Relaxed structures from a DFT study of MoI4 adsorbed on Mo(110) precovered with 10.7 Si per nm²

They can include metastable forms and reference structures, such as a clean host or a free molecule. Learned potentials proposed many of the starting structures, and made any amorphous part.

A slab (I4Mo65Si12, net moment 0.9 μB), relaxed in rev-vdW-DF2 with the first 32 atoms held:
81
Lattice="10.9074 0 0 -3.6358 10.2836 0 0 0 27.5" pbc="T T F"
Mo 0 0 6
Mo 2.727 0 6
Mo 5.454 0 6
Mo 8.181 0 6
Mo -0.909 2.571 6
Mo 1.818 2.571 6
Mo 4.545 2.571 6
Mo 7.272 2.571 6
Mo -1.818 5.142 6
Mo 0.909 5.142 6
Mo 3.636 5.142 6
Mo 6.363 5.142 6
Mo -2.727 7.713 6
Mo 0 7.713 6
Mo 2.727 7.713 6
Mo 5.454 7.713 6
Mo 0.909 1.285 8.226
Mo 3.636 1.285 8.226
Mo 6.363 1.285 8.226
Mo 9.089 1.285 8.226
Mo 0 3.856 8.226
Mo 2.727 3.856 8.226
Mo 5.454 3.856 8.226
Mo 8.181 3.856 8.226
Mo -0.909 6.427 8.226
Mo 1.818 6.427 8.226
Mo 4.545 6.427 8.226
Mo 7.272 6.427 8.226
Mo -1.818 8.998 8.226
Mo 0.909 8.998 8.226
Mo 3.636 8.998 8.226
Mo 6.363 8.998 8.226
Mo 7.25 2.556 10.431
Mo 6.357 5.13 10.423
Mo -2.718 7.722 10.423
Mo 0.007 7.739 10.432
Mo 2.733 7.698 10.417
Mo 5.47 7.701 10.416
Mo 4.56 10.282 10.417
Mo 0.009 -0.001 10.502
Mo 2.717 0.013 10.459
Mo 5.449 0.003 10.491
Mo -0.904 2.568 10.458
Mo 1.794 2.588 10.52
Mo 4.529 2.576 10.459
Mo -1.793 5.124 10.456
Mo 0.914 5.138 10.457
Mo 3.64 5.134 10.502
Mo 7.254 6.44 12.529
Mo 3.711 8.945 12.512
Mo 9.029 1.259 12.603
Mo 8.151 3.787 12.634
Mo -0.854 6.479 12.634
Mo 1.823 6.493 12.603
Mo 3.598 1.312 12.651
Mo 6.339 1.267 12.726
Mo 5.504 3.845 12.67
Mo 4.561 6.424 12.742
Mo -1.79 8.954 12.67
Mo 0.919 9.026 12.726
Mo 6.372 8.984 12.743
Mo 0.918 1.291 12.785
Mo 0.032 3.835 12.808
Mo 2.724 3.846 12.784
Si 9.049 5.171 14.462
Si 9.881 2.479 14.621
Si 6.562 5.115 14.579
Si 0.955 5.285 14.623
Si -2.636 7.532 14.581
Si 2.707 8.008 14.628
Si 4.257 10.204 14.627
Si 4.568 2.644 14.65
Si -0.968 10.235 14.651
Si 10.336 0.14 14.832
Si 5.065 0.276 14.85
Si 3.313 5.63 14.83
Mo 8.026 5.888 16.572
I 8.614 3.131 17
I -0.091 6.275 17
I 5.518 5.308 17.525
I 7.711 8.441 17.532

A slab (I4Mo65Si12), relaxed in rev-vdW-DF2 with the first 32 atoms held:
81
Lattice="10.9074 0 0 -3.6358 10.2836 0 0 0 27.5" pbc="T T F"
Mo 0 0 6
Mo 2.727 0 6
Mo 5.454 0 6
Mo 8.181 0 6
Mo -0.909 2.571 6
Mo 1.818 2.571 6
Mo 4.545 2.571 6
Mo 7.272 2.571 6
Mo -1.818 5.142 6
Mo 0.909 5.142 6
Mo 3.636 5.142 6
Mo 6.363 5.142 6
Mo -2.727 7.713 6
Mo 0 7.713 6
Mo 2.727 7.713 6
Mo 5.454 7.713 6
Mo 0.909 1.285 8.226
Mo 3.636 1.285 8.226
Mo 6.363 1.285 8.226
Mo 9.089 1.285 8.226
Mo 0 3.856 8.226
Mo 2.727 3.856 8.226
Mo 5.454 3.856 8.226
Mo 8.181 3.856 8.226
Mo -0.909 6.427 8.226
Mo 1.818 6.427 8.226
Mo 4.545 6.427 8.226
Mo 7.272 6.427 8.226
Mo -1.818 8.998 8.226
Mo 0.909 8.998 8.226
Mo 3.636 8.998 8.226
Mo 6.363 8.998 8.226
Mo 8.191 0.015 10.44
Mo -0.903 2.563 10.425
Mo 1.829 2.568 10.41
Mo 4.551 2.552 10.428
Mo 7.282 2.567 10.442
Mo 0.914 5.149 10.426
Mo 6.355 5.154 10.434
Mo 8.165 7.699 10.448
Mo -0.896 10.278 10.439
Mo -1.819 5.153 10.485
Mo 3.637 5.151 10.483
Mo -0.003 7.715 10.479
Mo 2.712 7.703 10.452
Mo 5.447 7.724 10.465
Mo -3.623 10.28 10.495
Mo 1.83 10.28 10.5
Mo 0.053 3.829 12.546
Mo 3.623 1.325 12.618
Mo 9.056 1.354 12.643
Mo 5.494 3.808 12.564
Mo 7.216 6.429 12.635
Mo -1.767 8.93 12.617
Mo 3.677 8.987 12.597
Mo 0.938 1.276 12.71
Mo 2.703 3.819 12.664
Mo 8.162 3.857 12.696
Mo 1.769 6.423 12.66
Mo 6.366 1.29 12.758
Mo -0.912 6.402 12.76
Mo 4.525 6.393 12.772
Mo 0.909 8.98 12.789
Mo 6.343 9.001 12.766
Si 2.744 7.791 14.486
Si -1.029 10.258 14.526
Si 4.459 2.791 14.645
Si 0.824 4.974 14.645
Si 6.196 5.058 14.61
Si 7.936 7.952 14.587
Si 4.633 10.118 14.57
Si 9.82 3.028 14.693
Si 5.03 0.413 14.815
Si 10.526 0.711 14.75
Si 3.315 5.118 14.793
Si 8.601 5.382 14.808
Mo 6.285 9.066 16.207
I 3.576 8.09 16.899
I -1.918 9.929 16.987
I 6.886 6.781 17.662
I 9.309 0.623 18.156

A slab (I4Mo65Si12), relaxed in rev-vdW-DF2 with the first 32 atoms held:
81
Lattice="10.9074 0 0 -3.6358 10.2836 0 0 0 27.5" pbc="T T F"
Mo 0 0 6
Mo 2.727 0 6
Mo 5.454 0 6
Mo 8.181 0 6
Mo -0.909 2.571 6
Mo 1.818 2.571 6
Mo 4.545 2.571 6
Mo 7.272 2.571 6
Mo -1.818 5.142 6
Mo 0.909 5.142 6
Mo 3.636 5.142 6
Mo 6.363 5.142 6
Mo -2.727 7.713 6
Mo 0 7.713 6
Mo 2.727 7.713 6
Mo 5.454 7.713 6
Mo 0.909 1.285 8.226
Mo 3.636 1.285 8.226
Mo 6.363 1.285 8.226
Mo 9.089 1.285 8.226
Mo 0 3.856 8.226
Mo 2.727 3.856 8.226
Mo 5.454 3.856 8.226
Mo 8.181 3.856 8.226
Mo -0.909 6.427 8.226
Mo 1.818 6.427 8.226
Mo 4.545 6.427 8.226
Mo 7.272 6.427 8.226
Mo -1.818 8.998 8.226
Mo 0.909 8.998 8.226
Mo 3.636 8.998 8.226
Mo 6.363 8.998 8.226
Mo 8.167 0.005 10.441
Mo -0.901 2.574 10.43
Mo 6.364 5.149 10.418
Mo -2.726 7.709 10.433
Mo 0 7.696 10.45
Mo 2.726 7.715 10.421
Mo 5.451 7.722 10.439
Mo -0.905 10.282 10.426
Mo 1.819 2.581 10.453
Mo 4.533 2.576 10.46
Mo 7.267 2.577 10.471
Mo -1.815 5.141 10.506
Mo 0.921 5.124 10.478
Mo 3.64 5.146 10.487
Mo 1.826 10.282 10.485
Mo 7.253 10.261 10.455
Mo 0.917 1.288 12.618
Mo 3.63 1.296 12.596
Mo 9.04 1.335 12.614
Mo 0.01 3.833 12.648
Mo 5.487 3.83 12.629
Mo 7.231 6.453 12.61
Mo -1.758 8.963 12.615
Mo 3.65 8.974 12.635
Mo 8.151 3.85 12.709
Mo 1.788 6.433 12.659
Mo 4.567 6.473 12.661
Mo 0.888 8.935 12.668
Mo 6.383 9.009 12.735
Mo 6.331 1.259 12.819
Mo -0.92 6.394 12.77
Mo 2.764 3.874 12.905
Si 4.652 10.26 14.532
Si -0.852 2.431 14.595
Si 4.532 2.607 14.59
Si 0.973 5.049 14.62
Si 6.214 5.191 14.602
Si 2.724 7.712 14.636
Si 8.163 7.727 14.634
Si -0.686 10.184 14.606
Si -3.231 10.139 14.712
Si 8.637 5.339 14.825
Si 3.695 5.457 14.849
Si 1.885 10.013 14.789
Mo 1.645 2.156 14.927
I 0.502 5.895 16.944
I 5.403 2.664 16.952
I 4.92 10.132 17.006
I 1.562 2.121 17.615

A slab (I4Mo65Si12, net moment 0.8 μB), relaxed in rev-vdW-DF2 with the first 32 atoms held:
81
Lattice="10.9074 0 0 -3.6358 10.2836 0 0 0 27.5" pbc="T T F"
Mo 0 0 6
Mo 2.727 0 6
Mo 5.454 0 6
Mo 8.181 0 6
Mo -0.909 2.571 6
Mo 1.818 2.571 6
Mo 4.545 2.571 6
Mo 7.272 2.571 6
Mo -1.818 5.142 6
Mo 0.909 5.142 6
Mo 3.636 5.142 6
Mo 6.363 5.142 6
Mo -2.727 7.713 6
Mo 0 7.713 6
Mo 2.727 7.713 6
Mo 5.454 7.713 6
Mo 0.909 1.285 8.226
Mo 3.636 1.285 8.226
Mo 6.363 1.285 8.226
Mo 9.089 1.285 8.226
Mo 0 3.856 8.226
Mo 2.727 3.856 8.226
Mo 5.454 3.856 8.226
Mo 8.181 3.856 8.226
Mo -0.909 6.427 8.226
Mo 1.818 6.427 8.226
Mo 4.545 6.427 8.226
Mo 7.272 6.427 8.226
Mo -1.818 8.998 8.226
Mo 0.909 8.998 8.226
Mo 3.636 8.998 8.226
Mo 6.363 8.998 8.226
Mo 2.738 0.006 10.429
Mo 9.992 2.546 10.429
Mo 1.828 2.579 10.417
Mo 4.559 2.57 10.436
Mo 6.364 5.14 10.44
Mo 0.906 5.154 10.412
Mo 2.721 7.715 10.446
Mo 8.174 7.699 10.428
Mo 8.184 0.003 10.475
Mo 7.28 2.564 10.461
Mo -1.813 5.141 10.469
Mo 3.644 5.145 10.491
Mo 0.005 7.725 10.455
Mo 5.443 7.723 10.473
Mo -3.628 10.279 10.495
Mo 1.835 10.28 10.504
Mo 0.041 3.792 12.52
Mo 3.621 1.351 12.602
Mo 5.495 3.843 12.645
Mo 1.755 6.424 12.606
Mo 7.257 6.436 12.603
Mo -1.769 8.936 12.605
Mo 0.936 1.276 12.707
Mo 6.356 1.307 12.734
Mo 9.043 1.285 12.715
Mo 8.184 3.826 12.724
Mo 2.699 3.851 12.677
Mo -0.916 6.399 12.738
Mo 4.513 6.406 12.732
Mo 3.662 8.957 12.671
Mo 6.394 8.961 12.746
Mo 0.901 8.971 12.756
Si 2.636 0.015 14.479
Si 0.632 5.073 14.596
Si 6.269 5.23 14.578
Si 2.656 7.766 14.625
Si 8.029 7.872 14.626
Si 5.096 0.365 14.735
Si 4.459 2.748 14.675
Si -1.035 2.974 14.683
Si 4.784 9.865 14.682
Si 10.586 0.657 14.784
Si 3.027 5.375 14.801
Si 8.701 5.413 14.793
Mo 6.695 9.072 16.367
I 5.613 6.52 16.832
I -1.678 10.113 16.964
I 4.065 10.243 17.163
I 6.937 8.955 19.169

A slab (I4Mo65Si12), relaxed in rev-vdW-DF2 with the first 32 atoms held:
81
Lattice="10.9074 0 0 -3.6358 10.2836 0 0 0 27.5" pbc="T T F"
Mo 0 0 6
Mo 2.727 0 6
Mo 5.454 0 6
Mo 8.181 0 6
Mo -0.909 2.571 6
Mo 1.818 2.571 6
Mo 4.545 2.571 6
Mo 7.272 2.571 6
Mo -1.818 5.142 6
Mo 0.909 5.142 6
Mo 3.636 5.142 6
Mo 6.363 5.142 6
Mo -2.727 7.713 6
Mo 0 7.713 6
Mo 2.727 7.713 6
Mo 5.454 7.713 6
Mo 0.909 1.285 8.226
Mo 3.636 1.285 8.226
Mo 6.363 1.285 8.226
Mo 9.089 1.285 8.226
Mo 0 3.856 8.226
Mo 2.727 3.856 8.226
Mo 5.454 3.856 8.226
Mo 8.181 3.856 8.226
Mo -0.909 6.427 8.226
Mo 1.818 6.427 8.226
Mo 4.545 6.427 8.226
Mo 7.272 6.427 8.226
Mo -1.818 8.998 8.226
Mo 0.909 8.998 8.226
Mo 3.636 8.998 8.226
Mo 6.363 8.998 8.226
Mo 8.189 0.019 10.448
Mo 1.825 2.562 10.442
Mo 4.534 2.556 10.439
Mo 9.985 2.574 10.434
Mo 0.929 5.142 10.428
Mo 0.006 7.703 10.41
Mo 2.736 7.702 10.439
Mo 8.175 7.706 10.426
Mo -0.9 10.281 10.425
Mo 7.259 2.573 10.465
Mo 3.642 5.132 10.501
Mo 9.081 5.137 10.483
Mo 6.367 5.158 10.452
Mo 5.45 7.714 10.479
Mo 1.826 10.273 10.495
Mo 7.261 10.281 10.484
Mo -1.774 8.958 12.545
Mo 3.56 1.295 12.643
Mo 9.069 1.337 12.635
Mo 0.059 3.835 12.564
Mo 5.477 3.822 12.598
Mo 1.776 6.426 12.618
Mo 3.717 8.973 12.618
Mo 0.903 1.303 12.695
Mo -0.882 6.462 12.664
Mo 7.26 6.475 12.659
Mo 0.928 8.975 12.712
Mo 6.353 1.303 12.765
Mo 2.724 3.852 12.758
Mo 8.206 3.886 12.772
Mo 4.562 6.433 12.789
Mo 6.386 9.009 12.76
Si 6.298 5.099 14.486
Si 2.713 7.833 14.527
Si 7.873 0.154 14.586
Si 4.729 2.543 14.571
Si -0.885 2.756 14.609
Si 0.674 5.149 14.646
Si -2.601 7.851 14.644
Si 2.239 0.017 14.69
Si 4.659 0.124 14.751
Si 10.52 0.377 14.806
Si 3.106 5.403 14.816
Si -1.904 5.454 14.792
Mo 6.274 1.337 16.207
I 6.289 4.219 16.9
I 2.729 8.786 16.988
I 8.635 1.535 17.652
I 4.34 1.302 18.159
